Calculated properties

Crystal; Space group; Theory; ΔE_f [eV/atom]
PtPdCo2SiGe3; Pm, no. 6; DFT-PBE; -0.40